Simulation summary

compound  method  remark  result
amorphous Hf67Si18Bi15 oxide  r2SCAN+rVV10  a learned potential made the glass  harmonic phonon specific heat at 100 K 0.126 J g⁻¹ K⁻¹; harmonic phonon specific heat at 150 K 0.183 J g⁻¹ K⁻¹; harmonic phonon specific heat at 200 K 0.228 J g⁻¹ K⁻¹; harmonic phonon specific heat at 250 K 0.262 J g⁻¹ K⁻¹; harmonic phonon specific heat at 300 K 0.288 J g⁻¹ K⁻¹; harmonic phonon specific heat at 400 K 0.322 J g⁻¹ K⁻¹
melt-quenched amorphous ZrTaSiYOx (Zr:Ta:Si:Y = 48:25:16:11)  r2SCAN+rVV10  a learned potential made the glass  harmonic phonon specific heat at 100 K 0.163 J g⁻¹ K⁻¹; harmonic phonon specific heat at 150 K 0.250 J g⁻¹ K⁻¹; harmonic phonon specific heat at 200 K 0.318 J g⁻¹ K⁻¹; harmonic phonon specific heat at 250 K 0.369 J g⁻¹ K⁻¹; harmonic phonon specific heat at 300 K 0.408 J g⁻¹ K⁻¹; harmonic phonon specific heat at 400 K 0.459 J g⁻¹ K⁻¹
melt-quenched amorphous SiBPOx (Si:B:P = 71:24:5)  r2SCAN+rVV10  a learned potential made the glass; the cells have voids  harmonic phonon specific heat at 500 K 1.01 J g⁻¹ K⁻¹; harmonic phonon specific heat at 600 K 1.08 J g⁻¹ K⁻¹
melt-quenched amorphous SiBSrOx (Si:B:Sr = 56:24:20)  r2SCAN+rVV10  a learned potential made the glass  harmonic phonon specific heat at 500 K 0.838 J g⁻¹ K⁻¹; harmonic phonon specific heat at 600 K 0.891 J g⁻¹ K⁻¹
melt-quenched amorphous Ge–Se (32 at.% Ge and 68 at.% Se)  r2SCAN+rVV10  a learned potential made the glass  harmonic phonon specific heat at 100 K 0.215 J g⁻¹ K⁻¹; harmonic phonon specific heat at 150 K 0.261 J g⁻¹ K⁻¹; harmonic phonon specific heat at 200 K 0.284 J g⁻¹ K⁻¹; harmonic phonon specific heat at 250 K 0.297 J g⁻¹ K⁻¹; harmonic phonon specific heat at 300 K 0.305 J g⁻¹ K⁻¹; harmonic phonon specific heat at 400 K 0.313 J g⁻¹ K⁻¹
melt-quenched amorphous InMgGeOx (In:Mg:Ge = 66:29:5)  r2SCAN+rVV10  a learned potential made the glass  harmonic phonon specific heat at 500 K 0.495 J g⁻¹ K⁻¹; harmonic phonon specific heat at 600 K 0.510 J g⁻¹ K⁻¹
melt-quenched amorphous SiMgAlOx (Si:Mg:Al = 61:28:11)  r2SCAN+rVV10  a learned potential made the glass  harmonic phonon specific heat at 500 K 1.00 J g⁻¹ K⁻¹; harmonic phonon specific heat at 600 K 1.06 J g⁻¹ K⁻¹
melt-quenched amorphous In-W-O (cation ratio In:W = 82:18)  r2SCAN+rVV10  a learned potential made the glass  harmonic phonon specific heat at 500 K 0.400 J g⁻¹ K⁻¹; harmonic phonon specific heat at 600 K 0.412 J g⁻¹ K⁻¹
amorphous Si75B25 oxynitride with 47% N  r2SCAN+rVV10  a learned potential made the glass  harmonic phonon specific heat at 500 K 1.01 J g⁻¹ K⁻¹; harmonic phonon specific heat at 600 K 1.09 J g⁻¹ K⁻¹
melt-quenched amorphous Ge–Sb–Se (47 at.% Ge, 19 at.% Sb and 34 at.% Se)  r2SCAN+rVV10  a learned potential made the glass  harmonic phonon specific heat at 100 K 0.209 J g⁻¹ K⁻¹; harmonic phonon specific heat at 150 K 0.248 J g⁻¹ K⁻¹; harmonic phonon specific heat at 200 K 0.267 J g⁻¹ K⁻¹; harmonic phonon specific heat at 250 K 0.277 J g⁻¹ K⁻¹; harmonic phonon specific heat at 300 K 0.283 J g⁻¹ K⁻¹; harmonic phonon specific heat at 400 K 0.289 J g⁻¹ K⁻¹
amorphous Si60Al40 oxynitride with 5% N  r2SCAN+rVV10  a learned potential made the glass  harmonic phonon specific heat at 500 K 0.986 J g⁻¹ K⁻¹; harmonic phonon specific heat at 600 K 1.05 J g⁻¹ K⁻¹
melt-quenched amorphous ZnSiInGaOx (Zn:Si:In:Ga = 56:24:12:8)  r2SCAN+rVV10  a learned potential made the glass  harmonic phonon specific heat at 500 K 0.606 J g⁻¹ K⁻¹; harmonic phonon specific heat at 600 K 0.629 J g⁻¹ K⁻¹
melt-quenched amorphous ZrBiTiOx (Zr:Bi:Ti = 50:28:22)  r2SCAN+rVV10  a learned potential made the glass  harmonic phonon specific heat at 500 K 0.445 J g⁻¹ K⁻¹; harmonic phonon specific heat at 600 K 0.459 J g⁻¹ K⁻¹
melt-quenched amorphous Si-La-Al-O-N (cation ratio Si:La:Al = 82:12:6, N/(N+O) = 0.48)  r2SCAN+rVV10  a learned potential made the glass  harmonic phonon specific heat at 500 K 0.780 J g⁻¹ K⁻¹; harmonic phonon specific heat at 600 K 0.831 J g⁻¹ K⁻¹
melt-quenched amorphous ZrTaOx (Zr:Ta = 60:40)  r2SCAN+rVV10  a learned potential made the glass  harmonic phonon specific heat at 100 K 0.147 J g⁻¹ K⁻¹; harmonic phonon specific heat at 150 K 0.226 J g⁻¹ K⁻¹; harmonic phonon specific heat at 200 K 0.287 J g⁻¹ K⁻¹; harmonic phonon specific heat at 250 K 0.334 J g⁻¹ K⁻¹; harmonic phonon specific heat at 300 K 0.368 J g⁻¹ K⁻¹; harmonic phonon specific heat at 400 K 0.411 J g⁻¹ K⁻¹
melt-quenched amorphous silicon zirconium oxide (Zr/(Si+Zr) = 0.39)  r2SCAN+rVV10  a learned potential made the glass  harmonic phonon specific heat at 100 K 0.222 J g⁻¹ K⁻¹; harmonic phonon specific heat at 150 K 0.342 J g⁻¹ K⁻¹; harmonic phonon specific heat at 200 K 0.438 J g⁻¹ K⁻¹; harmonic phonon specific heat at 250 K 0.516 J g⁻¹ K⁻¹; harmonic phonon specific heat at 300 K 0.578 J g⁻¹ K⁻¹; harmonic phonon specific heat at 400 K 0.669 J g⁻¹ K⁻¹
melt-quenched amorphous Si–Se (27 at.% Si and 73 at.% Se)  r2SCAN+rVV10  a learned potential made the glass  harmonic phonon specific heat at 100 K 0.224 J g⁻¹ K⁻¹; harmonic phonon specific heat at 150 K 0.276 J g⁻¹ K⁻¹; harmonic phonon specific heat at 200 K 0.309 J g⁻¹ K⁻¹; harmonic phonon specific heat at 250 K 0.330 J g⁻¹ K⁻¹; harmonic phonon specific heat at 300 K 0.343 J g⁻¹ K⁻¹; harmonic phonon specific heat at 400 K 0.359 J g⁻¹ K⁻¹
melt-quenched amorphous Si-La-Al-O-N (cation ratio Si:La:Al = 58:25:17, N/(N+O) = 0.45)  r2SCAN+rVV10  a learned potential made the glass  harmonic phonon specific heat at 500 K 0.648 J g⁻¹ K⁻¹; harmonic phonon specific heat at 600 K 0.685 J g⁻¹ K⁻¹
amorphous Sb39Te61  r2SCAN+rVV10  a learned potential made the glass  harmonic phonon specific heat at 100 K 0.169 J g⁻¹ K⁻¹; harmonic phonon specific heat at 150 K 0.184 J g⁻¹ K⁻¹; harmonic phonon specific heat at 200 K 0.190 J g⁻¹ K⁻¹; harmonic phonon specific heat at 250 K 0.193 J g⁻¹ K⁻¹; harmonic phonon specific heat at 300 K 0.195 J g⁻¹ K⁻¹; harmonic phonon specific heat at 400 K 0.197 J g⁻¹ K⁻¹
melt-quenched amorphous Hf-Lu-O-N (cation ratio Hf:Lu = 68:32, N/(N+O) = 0.5)  r2SCAN+rVV10  a learned potential made the glass  harmonic phonon specific heat at 100 K 0.111 J g⁻¹ K⁻¹; harmonic phonon specific heat at 150 K 0.156 J g⁻¹ K⁻¹; harmonic phonon specific heat at 200 K 0.192 J g⁻¹ K⁻¹; harmonic phonon specific heat at 250 K 0.219 J g⁻¹ K⁻¹; harmonic phonon specific heat at 300 K 0.239 J g⁻¹ K⁻¹; harmonic phonon specific heat at 400 K 0.264 J g⁻¹ K⁻¹
melt-quenched amorphous Si–As–Te (27 at.% Si, 20 at.% As and 53 at.% Te)  r2SCAN+rVV10  a learned potential made the glass  harmonic phonon specific heat at 100 K 0.181 J g⁻¹ K⁻¹; harmonic phonon specific heat at 150 K 0.216 J g⁻¹ K⁻¹; harmonic phonon specific heat at 200 K 0.237 J g⁻¹ K⁻¹; harmonic phonon specific heat at 250 K 0.249 J g⁻¹ K⁻¹; harmonic phonon specific heat at 300 K 0.256 J g⁻¹ K⁻¹; harmonic phonon specific heat at 400 K 0.264 J g⁻¹ K⁻¹
melt-quenched amorphous Hf-Al-Si-O-N (cation ratio Hf:Al:Si = 56:35:9, N/(N+O) = 0.3)  r2SCAN+rVV10  a learned potential made the glass  harmonic phonon specific heat at 100 K 0.125 J g⁻¹ K⁻¹; harmonic phonon specific heat at 150 K 0.193 J g⁻¹ K⁻¹; harmonic phonon specific heat at 200 K 0.251 J g⁻¹ K⁻¹; harmonic phonon specific heat at 250 K 0.296 J g⁻¹ K⁻¹; harmonic phonon specific heat at 300 K 0.331 J g⁻¹ K⁻¹; harmonic phonon specific heat at 400 K 0.379 J g⁻¹ K⁻¹
a-Co–Hf–Nb–Si (60 at.% Co, 19 at.% Hf, 16 at.% Nb and 5 at.% Si)  r²SCAN  a learned potential made the glass  harmonic phonon specific heat at 100 K 0.179 J g⁻¹ K⁻¹; harmonic phonon specific heat at 150 K 0.228 J g⁻¹ K⁻¹; harmonic phonon specific heat at 200 K 0.252 J g⁻¹ K⁻¹; harmonic phonon specific heat at 250 K 0.265 J g⁻¹ K⁻¹; harmonic phonon specific heat at 300 K 0.273 J g⁻¹ K⁻¹; harmonic phonon specific heat at 400 K 0.281 J g⁻¹ K⁻¹
melt-quenched amorphous Ge–Sb–Te–Se (25 at.% Ge, 45 at.% Sb, 16 at.% Te and 14 at.% Se)  r2SCAN+rVV10  a learned potential made the glass  harmonic phonon specific heat at 100 K 0.184 J g⁻¹ K⁻¹; harmonic phonon specific heat at 150 K 0.210 J g⁻¹ K⁻¹; harmonic phonon specific heat at 200 K 0.222 J g⁻¹ K⁻¹; harmonic phonon specific heat at 250 K 0.227 J g⁻¹ K⁻¹; harmonic phonon specific heat at 300 K 0.231 J g⁻¹ K⁻¹; harmonic phonon specific heat at 400 K 0.234 J g⁻¹ K⁻¹